Simulation summary

| crystal | symmetry | system | method | remark | result |
|---|---|---|---|---|---|
| monoclinic Ta10ZrV | C2/m | - | DFT-r2SCAN | - | V/N 18 Å³/atom |
| Pb2SnSeTe2 | Imm2 | - | PET-OMat-S (machine-learned potential) | - | V/N 33 Å³/atom |
| tetragonal Rb2CdF4 | I4/mmm | biaxial ε∥ = +0.8%, (001) plane | DFT-r2SCAN | - | lowest zone-center optical phonon frequency (negative if imaginary) 54.88 cm^-1; direction-averaged optical dielectric constant 2.148; long-wavelength index of refraction (isotropic average) 1.466; birefringence (ne − no) -0.002 |
| SnGe2SiS8 | P-4 | - | DFT-r2SCAN | without LO-TO splitting | highest phonon wavenumber at q = 0 (without LO–TO splitting) 531 cm^-1 |
| orthorhombic Cd2HgZnSe3S | Pmm2 | +2.4% (001) biaxial strain, out-of-plane dimension fixed | Stillinger-Weber (force field) | without LO-TO splitting | highest phonon wavenumber at q = 0 (without LO–TO splitting) 396 cm^-1 |
| ZrCuAg | P4/nmm | - | DFT-PBEsol | - | ΔEf 0.0 eV per atom |
| Sn5Ge2Si3 | R3m | - | OFR2 | - | average DOS within approximately ±0.2 eV of the Fermi level 0.143 states/eV per atom |
| monoclinic SrHfV2O8 | C2/m | - | vdW-DF2 | without LO-TO splitting | highest phonon wavenumber at q = 0 (without LO–TO splitting) 915 cm^-1 |
| TaRu3In2 | P4/mmm | - | PET-MAD-S 1.6 (machine-learned potential) | without LO-TO splitting | highest phonon wavenumber at q = 0 (without LO–TO splitting) 235 cm^-1 |
| rhombohedral BaSrBiTaO6 | R3 | - | DFT-r2SCAN | - | direction-averaged optical dielectric constant 4.988; long-wavelength index of refraction (isotropic average) 2.233; birefringence (ne − no) -0.045 |
| rhombohedral BaZn2Sn | R-3m | - | DFT-HSE06 | - | ΔEf -0.3 eV per atom |
| cubic HfTaMo2 | Fm-3m | - | MGGAC | - | average DOS within approximately ±0.2 eV of the Fermi level 1.176 states/eV per atom; mean carrier speed at the Fermi energy 5.255 10⁵ m/s |
| tetragonal Pd4PtAg4 | I4/mmm | +1% uniaxial deformation along [001] | PET-OMat-S (machine-learned potential) | - | strain energy Es 0.332 meV/atom; uniaxial tensile stress (negative in compression) 0.683 GPa |
| LaPdIn3 | I4mm | - | DFT-r2SCAN | - | ρλ along the c-axis 18.13 10⁻¹⁶ Ω m² |
| rhombohedral Ca2PCl | R-3m | - | DFT-PBEsol | - | effective mass of electrons 0.45 m_e |
| tetragonal OsO4 | I-42m | pressurized to 2 GPa | DD-r2SCANH | - | theoretical Eg (direct) 6.278 eV |
| trigonal Nb3VZn2C2 | P3m1 | - | MS-B86bl | doubtful: it includes the strain energy of another functional's geometry | ΔEf -0.4 eV per atom |
| orthorhombic Al2Te5 | Cmc21 | biaxial ε∥ = -1%, (001) plane | r2SCANh+SOC | - | theoretical band gap 1.6 eV |
| rhombohedral PdPtF6 | R-3 | - | PBEsol+DMFT | - | max. long-lived d moment (PM state) 1.765 μ_B; largest unscreened (instantaneous) d-shell local moment 1.834 μ_B |
| SrCaO2 | P4/mmm | - | GW (G0W0 from r2SCAN) | - | theoretical band gap 5.6 eV |
| CaCu2SiS4 | I-42m | - | DFT-HSE06 | without LO-TO splitting | highest phonon wavenumber at q = 0 (without LO–TO splitting) 523 cm^-1 |
| NaLaVO4 | P4/nmm | - | vdW-DF-cx | not the ground state; doubtful: it includes the strain energy of another functional's geometry | ΔEf -2.8 eV per atom |
| rhombohedral CdZn3SeTe3 | R3m | - | DFT-PBEsol | doubtful | direction-averaged optical dielectric constant 8.883; long-wavelength index of refraction (isotropic average) 2.980 |
| Y2TeSeF2 | C2/m | +1% biaxial strain in the (010) plane, other dimensions held | DD-RSH-CAM | - | theoretical Eg (direct) 2.033 eV |